Simulation summary

crystal	symmetry	theory	result
CaHf₂P₃	P3̄m1	r2SCAN meta-GGA	shear modulus of elasticity 74 GPa; Young's modulus 179 GPa
ordered Mg₀.₇₅Zn₀.₂₅S	P4̄3m	DD-RSH-CAM with spin-orbit coupling	computed band-gap energy 5.09 eV
La₂RhZn₁₆	R3m	r2SCAN meta-GGA	ρ 7.69 g/cc; energy relative to competing phases 9 meV/atom; crystal binding energy relative to isolated atoms 2.27 eV per atom; density of states at the Fermi level 0.42 per eV per atom
Li2ZrWO6	R3	DD-r2SCANH with spin-orbit coupling	energy by which the lowest direct gap exceeds the band gap with the DD-r2SCANH functional 0.07 eV